First-principles data

DFT (r2SCAN) predicts that Bi₂Ba₃TeO₉ [P3̄c1] has a magnetic moment of 0.0 μB/atom.

r²SCAN with the coupling to phonons gives Ti4Be2C5 [P-3m1] a Sommerfeld coefficient γ in r2SCAN of 3.49 mJ/(mol K²).